When the reaction Al(CH3CH(CH2)CH3)2(Me-amd)* → Al(CH3CH(CH2)CH3)2* + Me-amd* on Al/Cu-terminated η2-CuAl(001) (axes b < c < a) (Me-amd: N,N'-dimethylacetamidinate) is calculated with RPBE//rev-vdW-DF2 (remark: no saddle, as the path falls straight to the products; the reactant is unbound in this method, so this means little; the top lies below the separated reactants or products), the activation energy along the proposed path, from the adsorbed reactant is -0.10 eV.
When an O atom (bonded to 3 Ga; 3.12 Å from the defect) at an O vacancy holding two H (charge 0; as two H on metals; the missing O was bonded to 2 Ga and 2 Zn; nearest metals Ga at 2.2 Å, Ga at 2.4 Å, Zn at 2.5 Å, Zn at 2.6 Å and Ga at 3.6 Å) in amorphous Ga-Zn-O with Ga:Zn = 2:1 is calculated with r²SCAN (remark: such values missed their lab check; a learned potential made the glass), the nuclear quadrupole coupling constant C_Q of ¹⁷O is 6.27 MHz and the electric field gradient asymmetry parameter is 0.09.
We ran GGA-PBEsol on the band of the Si-O stretch of OH bonded to Si (the higher in wavenumber of 2 such; one mode per cell) at the reacting site before the step O-H* + O-HfI3* → (O)2HfI2* + HI (earlier: HfI4 binds at O-H and loses I as HI) on a-SiO₂ surface at a coverage of 4.1 OH/nm² (computational cell 1.5 nm² in area) (remark: not checked against measurements; one small patch, and a learned potential made the glass; rough, from few k-points) and found that its sum of the two in-plane components of the infrared intensity per cell is 180 km/mol.
When aqueous Y-O scission with H₂O₂ as the etching species (no O-O cleavage, YCl₂(H₂O)-OY(OH)₂(H₂O) cluster for Y₂O₃) (with 3 extra explicit water molecules and 1 M etchant, route where the new group first attaches to the metal) is calculated with ωB97M-V/C-PCM//B3LYP-D4 (remark: this method missed its lab check; the change with temperature is unreliable; the metal has fewer neighbors than in many solids, so may react far more easily than its film; the metal may hold too few waters; ωB97M-V's barriers on metals are below measured ones; forms with a further bridge, which can be much lower, were left out), the log10 of the pseudo-first-order Eyring rate constant per bond in s⁻¹ at 80 °C and 1 mol/L etchant is 3.8.
When an O atom (bonded to 2 Ga and 1 Zn; 2.69 Å from the defect) at an O vacancy with one H 3.1 Å away (charge -1; as H on metal; the missing O was bonded to 1 In, 2 Ga and 1 Zn; the metals nearest to the vacant site are Zn at 1.6 Å, In at 2.0 Å, Ga at 2.3 Å, In at 3.2 Å and Ga at 3.4 Å) in reduced-density amorphous InGaZnO₄ (ρ = 5.24 g cm⁻³) is calculated with r²SCAN (remark: not checked against measurements; a learned potential made the glass; it may ionize in a larger cell; metals trap two of the electrons, and in HSE06 such forms are almost never as stable as charge +1; without the cell's charged background, about 0.2 eV higher per unit of positive charge; with the core hole its sign may differ), the initial-state oxygen 1s core-electron binding energy minus its mean value in the film without defects is -0.10 eV and the initial-state O 1s core-level binding energy shift relative to the same atom in the defect-free structure is -0.02 eV.
When Ag on Zn's site next to interstitial Li in wurtzite ZnO (P63mc) (charge +1, spin 1/2, about Cs symmetry, nucleus: Ag with 4 O at 2.03 to 2.38 Å and 1 Li at 2.60 Å, part of the defect and with the most spin) is calculated with DD-PBE0 on HSE06 geometries, the Voronoi atomic spin population ρ is 0.411 electrons.
We ran CCSD(T) with measured sublimation enthalpies and rev-vdW-DF2's formation energy of the solid on the reaction TaI5(g) + 3/2 [AlI3]2(g) + 7 H2(g) → Al3Ta(s) + 14 HI(g) and found that its ΔrH(298 K) is 11.86 eV.
When H_i in a-InGaSnZnO (In:Ga:Sn:Zn = 2:1:1:2) (145-atom cell, configuration 4) is calculated with DD-PBE0 + transition-state theory with r²SCAN prefactors (remark: a learned potential made the glass; the activation energy is too high, to judge by measurements on In-Ga-Zn oxides), the log D (base 10, D in cm²/s) for the +1 charge state at 100 °C is -18.5, the log D (base 10, D in cm²/s) for the +1 charge state at 200 °C is -14.9, the log D (base 10, D in cm²/s) for the +1 charge state at 300 °C is -12.6 and the log D (base 10, D in cm²/s) for the +1 charge state at 400 °C is -10.9.
When a Ga atom (neighbours O at 1.84, 1.86 and 1.89 Å; H at 1.59 Å; nearest metal Ga at 3.06 Å; 1.59 Å from the defect) at an O vacancy holding one H (charge -1; as H on metal; the missing O was bonded to 1 In and 3 Ga; nearest metals Ga at 1.8 Å, Ga at 2.0 Å, In at 2.5 Å, Ga at 2.5 Å and Ga at 3.1 Å) in a-InGaZnO (In:Ga:Zn = 1:4:1) is calculated with HSE06 ΔSCF on r²SCAN geometries (remark: not checked against measurements; a learned potential made the glass; metals trap two of the electrons, and in HSE06 such forms are almost never as stable as charge +1; without the cell's charged background, about 0.2 eV higher per unit of positive charge), the Ga 2p core-level shift (CLS) from the mean Ga binding energy in the pristine film is -0.14 eV.
We ran optB88-vdW//rev-vdW-DF2 on Al(CH₃)₃* → Al(CH₃)₂* + CH₃* on the (110) face of IrAl, Al/Ir-terminated, with 9.8 F nm⁻² preadsorbed (slab area 1.02 × 10⁻¹⁴ cm² per cell) (remark: the same calculation in rev-vdW-DF2 missed its lab check on clean surfaces' barriers; the surface itself rearranges; an adsorbed state may be short-lived; the layer rearranges into a higher form than its reference, and a lower one may exist; the layer has a lower arrangement that the search missed; the search may have missed a lower arrangement of the layer; may include a further rebuilding of the surface; an earlier saddle may be higher) and found that its reverse activation barrier from the separately adsorbed products is 0.99 eV.
When a Si atom (in Br2Si; bonded to 2 Br, and to 2 Si and 2 Ti of the surface) of reacted SiBr4 (split into Br2Si (on Si and Ti) and 2 × Br (on Ti)) on bare TiSi₂ (001) substrate (C54 phase) (surface coverage 0.64 nm⁻²) is calculated with r²SCAN ΔSCF on r²SCAN+rVV10 geometries (remark: not checked against measurements; the thin slab distorts; the surface is metastable, as it has a lower form; other products may be lower), the XPS chemical shift of Si 2p3/2 vs. Si bonded to 4 Br in SiBr₄(g) (adsorbate-free surface work function added) is -5.75 eV, the Si 2p3/2 binding-energy shift excluding final-state relaxation, with the pre-adsorption surface work function added (reference: Si bonded to 4 Br in gas-phase SiBr₄) is -2.65 eV and the final-state (FS) term of the Si 2p3/2 CLS (ref. Si bound to 4 Br in SiBr₄ gas, adsorbate-free surface WF added) is -3.10 eV.
When the reaction WHCp2* → WH(Cp)* + (Cp)* on W(110) is calculated with harmonic transition-state theory on r²SCAN+rVV10//rev-vdW-DF2 (remark: the same calculation in rev-vdW-DF2 missed its lab check on barriers; an adsorbate's ring lies on the surface, and has nearly left its metal), the log10 of the rate constant of the forward reaction in s⁻¹ at 200 °C is 9.9, the log10 of the rate constant of the forward reaction in s⁻¹ at 300 °C is 10.4 and the log10 of the rate constant of the forward reaction in s⁻¹ at 400 °C is 10.7.
When the C_O–V_O complex in m-hafnium oxide (O sites: CN = 4 to Hf, d_avg = 2.20 Å, and CN = 3 to Hf, d_avg = 2.08 Å, M = 1 μB (q = +1), 0 μB (q = 0)) is calculated with HSE (remark: one charge is never the lowest (negative U)), the generalised configuration coordinate offset ΔQ between the +1 and 0 charge states is 3.02 amu^½ Å and the largest single-atom relaxation between charge states +1 and 0 is 0.12 Å.
We ran r²SCAN on r²SCAN+rVV10 geometries on a C atom (bonded to 3 F and C; one of 2 alike) of intact adsorbed hexafluoroacetylacetone (enol) on pristine Cu(100) (surface coverage 0.99 nm⁻²) and found that its atoms-in-molecules (AIM) charge on C in the ground state is 1.81 e, its C Bader charge (core-hole state, incl. hole charge) is 0.80 e, its adsorbate's uptake of Bader electrons in response to core ionisation (overstates the charge transfer) is 0.61 and its spread of the C 1s initial-state shifts across like atoms (highest minus lowest) is 0.21 eV.
When the elementary step CH₃NH₂* → CH₃NH* + H* at the Al/Ru-terminated (110) surface of RuAl is calculated with optB88-vdW//rev-vdW-DF2 (remark: the same calculation in rev-vdW-DF2 missed its lab check), the ETS − EIS, with the adsorbed reactant as initial state is 1.13 eV and the energy of the activated complex relative to the reactant in the gas phase is -0.11 eV.
We ran rev-vdW-DF2 on boron interstitial in the subsurface region of NiAl(100) (Al-terminated) (B in its lowest-energy position at 2.15–4.3 Å depth, 1.5 atoms nm⁻²) (remark: this method missed its lab check on pure metals; the clean slab may be magnetic; run without spin, though it may be magnetic) and found that its absorption energy of B relative to BH₃(g) − 3/2 H₂(g) (negative = exothermic) is 1.34 eV.
When cleavage fracture on a (001) plane decorated with S_Si substitutional defects in molybdenum disilicide (MoSi₂) (I4/mmm) (C11b structure with 2.44 S atoms per nm² (equivalently 1 per 4 2D primitive cells), neutral cell, separation between planes 1.33 Å apart, both cleavage faces terminated by Si) is calculated with r²SCAN+rVV10 on r²SCAN geometries (remark: not checked against measurements), the segregation energy per S atom from the bulk to the relaxed fracture surface (negative for an embrittler) is -2.44 eV, the change in relaxed work of separation ΔW_sep/W_sep,0 relative to the pure crystal is -17.4 % and the relaxed W_sep (total for the two surfaces) is 4.52 J m⁻².
When diffusion of the interstitial H along the Σ5 (210)[001] symmetric tilt grain boundary in fluorite NiSi2 is calculated with GGA-PBEsol (remark: not checked against measurements), the activation energy for migration along [001] is 1.03 eV, the activation energy for migration along [12̄0] is 1.11 eV, the excess migration barrier over bulk for the easiest direction is 0.62 eV and the migration barrier in the easiest direction minus the bulk's, plus the segregation energy is -0.53 eV.
When a free-standing 0.8 nm thick (10-10) film of Pd2Al3 (P-3m1) (7 atomic layers, both faces Al-terminated) is calculated with PBEsol + non-self-consistent spin-orbit coupling on rescaled r²SCAN geometries, the g(EF), electronic density of states per atom at the Fermi level is 0.245 states/(eV atom).
When a N3≡Ga• dangling bond near the Al₂O₃/Al₀.₂₅Ga₀.₇₅N(0001) interface (0.9 Å into the Al0.25Ga0.75N from interface 1, the Ga face, (0001), of Al0.25Ga0.75N against Al2O3, total charge 0, reaction: Ga-H + NH3 → Ga-NH2 + H2) is calculated with r²SCAN+rVV10 + transition-state theory with a kT/h prefactor (remark: one path at one site in one model; an end point may not be fully relaxed; not checked against measurements), the common logarithm of the forward rate coefficient in s⁻¹, with zero-point correction, at 125 °C is 5.7, the common logarithm of the forward rate coefficient in s⁻¹, with zero-point correction, at 400 °C is 8.8, the common logarithm of the zero-point-corrected back-reaction rate in s⁻¹ at 125 °C is 4.3 and the common logarithm of the zero-point-corrected back-reaction rate in s⁻¹ at 400 °C is 8.1.
We ran HSE on missing O atom with 2 F atoms added, near the boundary of amorphous HfO₂ on amorphous SiO₂ (2.7 Å deep in a-HfO₂, measured from interface 1) (remark: one site in one model; includes a wider rearrangement of the stack; not checked against measurements) and found that its dissociation energy into 2 separate interstitial F atoms 4.7 Å into amorphous HfO₂ (positive if bound), Fermi level at the conduction band minimum of amorphous HfO₂ is -0.83 eV.
We ran DD-PBE0 on HSE06 geometries on the complex formed by a substitutional Cl impurity at the C site and a substitutional vanadium impurity at the Si site in 4H-silicon carbide (4H polytype, charge 0, spin 1, on the quasi-cubic site of C and the quasi-cubic site of Si, about Cs symmetry, nucleus: V with 4 C at 1.98 to 2.46 Å and 1 Cl at 2.35 Å, part of the defect and with the most spin) (remark: not checked against measurements) and found that its quadrupole coupling constant e²qQ/h for ⁵¹V is -4.47 MHz.
We ran rev-vdW-DF2 on r²SCAN+rVV10 geometries on the reaction Si-N + CH3OH → Si-OCH3 + H-N of one molecule with one Si-N bond in a-Si₂N₂O (for one typical Si–N bond of length 1.69 Å, Si bound to 1 O and 3 N, departing N bound to 3 Si, Si–N–Si angles of 90° and 156° to this bond) (remark: barely checked against measurements; a learned potential made the glass; other bonds change too; probably about 0.2 eV too low, to judge by coupled cluster on molecules; includes the molecule's move from another atom, where it may react more easily; the attacked bond doesn't fully break) and found that its ΔE‡ relative to the molecule's lowest minimum beside the bond is 1.57 eV.
We ran HSE on Sc on Hf's site next to W on Hf's site in HfZrO4 (Pc) (an ordered alloy, in its lowest form at each charge) (remark: the supercell may bias an open shell's anisotropy; not checked against measurements) and found that its formation energy relative to the unstrained crystal at -1.5% hydrostatic volume strain, defect charge 0 is -87 meV, its formation energy relative to the unstrained crystal at +1.5% hydrostatic volume strain, defect charge 0 is 74 meV, its strain-induced shift in formation energy under -2% in-plane biaxial strain on (001), charge state q = 0 is -199 meV, its formation energy change ΔE_form of the defect in charge state 0 (uniaxial stress ∥ [100], -1% strain) is -28 meV and its formation energy change ΔE_form of the defect in charge state 0 (uniaxial stress ∥ [100], +1% strain) is 18 meV.